| crystal | space group | system | theory | result |
|---|---|---|---|---|
| Co3NiCu4 | C2, #5 | - | PBEsol | density of states within about 0.2 eV of the Fermi energy 1.043 states/eV per atom; degree of spin polarisation around EF -68.24 %; max. atomic spin moment ms 1.574 μ_B |
| KYHf2Te6 | Amm2, #38 | - | WC | density of states within about 0.2 eV of the Fermi energy 0.201 states/eV per atom |
| FeB-type YPt | Pnma | -1.2% uniaxial strain along [001] | PBEsol | density of states within about 0.2 eV of the Fermi energy 0.564 states/eV per atom; elastic strain energy 1.106 meV per atom; applied uniaxial stress (σ > 0 for tension) -1.240 GPa |
| TaTi2VSi4 | Pmm2, #25 | external pressure of 4 GPa | LDA | density of states within about 0.2 eV of the Fermi energy 0.584 states/eV per atom |